DFT results

* Ti4Pt4GeSi3 (R3m), neutral Pt-on-Ti antisite (site 1 of 4), 36-atom cell, from the pure elements: BEEF-vdW (remark: doubtful: it includes the strain energy of another functional's geometry) formation energy E_f 3.71 eV
* Ru₅Rh₃Co₄ (P3m1): PBEsol+DMFT largest persistent d-electron local moment in the paramagnet 0.938 μ_B, largest instantaneous d-electron local moment 1.698 μ_B
* Zr₆CoSn₂ (P6̄2m), neutral Co on the Sn site (Co_Sn), 27-atom cell, from the pure elements: DFT (r2SCAN) formation energy E_f 2.17 eV
* KPbF₂Br (Cmcm): vdW-DF-cx (remark: doubtful: it includes the strain energy of another functional's geometry) E_form -2.37 eV/atom
* MoIr3 (P63/mmc): vdW-DF-cx density of electronic states g(E) within roughly 0.4 eV on either side of the Fermi level 0.643 states/eV per atom
* InAl₅N₃P₃ (P3m1), substitutional Si impurity at the N site (Si_N) (site 1 of 3), 1 in 12: DFT (PBEsol) substitution energy E_sub 4.01 eV
* SnZnSSe (P3m1), 2D form, 2 layers: DFT-LDA (remark: doubtful) ionization potential 5.20 eV
* SrMoO4 (Cmcm), (100) surface, 11.4 Å film: hybrid DFT (HSE06) calculated band gap Eg 5.58 eV